[ωB97X-D3(BJ)] gaseous WH2⁺, sextet, rearranged, cation of: tungsten dihydride: zero-point energy = 0.374 eV